Computed values

With PBEsol, we obtain for 20 nm of Si with 1×10²¹ cm⁻³ P on 1×10¹⁸ cm⁻³ B, after 0.01 s at 1250 °C a Rsh of 179 Ω/sq and an active dopant concentration at the surface of 42.6 10¹⁹ cm⁻³.